crystal; space group; case; method; WF [eV]
Co2Ag(10-10) slab; P-3m1, No. 164; 4.5 Å thick layer; HISS; 4.28